DFT results

When CuKN2V [P-4m2] (-0.5% (001) biaxial strain) is calculated with DFT-LDA (remark: doubtful), the spin polarization near EF is -4.49 % and the highest spin moment of any atom is 0.164 Bohr magnetons. When AlCu2O4Sc [P-6m2] (-1.5% (11-20) biaxial strain) is calculated with GGA-PBEsol, the strain perpendicular to the (11-20) plane is 1.305 %. We ran PET-OMat-S (machine-learned potential) on O6Sr2TaV [P4/mmm] and found that its second-order elastic constant C44 is 80.73 GPa. We ran r²SCAN on BaCaO6Ti2 [P4/mmm] (4 GPa) and found that its electron effective mass m* is 0.61 m₀. When Mg3O8Sn2Zn [R-3m] (uniaxial [0001] strain of +1.6%, laterally clamped) is calculated with GGA-PBEsol, the E(ε) − E(0) is 2.203 meV atom⁻¹ and the uniaxial normal stress (compression negative) is 4.286 GPa. We ran r²SCAN on In2NSb [R3m] (-1.5% axial strain in the [11-20] direction) (remark: doubtful) and found that its ⟨vF⟩ is 5.140 10⁵ m/s. When S4TiZr [P-3m1] is calculated with LAK (remark: doubtful: it includes the strain energy of another functional's geometry), the ΔEf is -1.61 eV/atom. We ran MACE-MPA-0 (machine-learned potential) on BaS6SrTi2 [P-6m2] and found that its cell volume per atom is 22.9 A^3/atom. When O6Si2Ti [C2] (-1% (100) biaxial strain) is calculated with GGA-PBE, the cell volume per atom is 14.0 A^3/atom. When TiSiC2 [P3m1] is calculated with GGA-PBE, the electron effective mass m* is 0.94 m₀. When HgSSeZn [P3m1] is calculated with GGA-PBEsol, the second-order elastic constant C33 is 114.0 GPa, the second-order elastic constant C44 is 17.68 GPa, the ν (Hill average) is 0.349, the isotropic aggregate VP is 3.698 km s⁻¹, the transverse sound velocity vt of the polycrystalline aggregate is 1.781 km s⁻¹ and the Debye temperature derived from elastic moduli is 207.0 K. We ran HSE on BiO3V [R3m] and found that its total magnetic moment per atom is 0.40 μ_B/atom.